{"compound": "CsCl-type BiU", "method": "hybrid DFT (HSE06)", "magnetization M [Bohr magnetons per atom]": 1.60}
{"compound": "Li2InNiF8", "space_group": "Cmmm", "method": "rev-vdW-DF2", "magnetization M [Bohr magnetons per atom]": 0.08}
{"compound": "Au3Mn", "space_group": "Pm-3m", "method": "SCAN+rVV10", "remark": "not the ground state", "magnetization M [Bohr magnetons per atom]": 1.16}
{"compound": "NiO4W", "space_group": "P2/c", "system": "parallel spins", "method": "HSEsol", "magnetization M [Bohr magnetons per atom]": 0.33}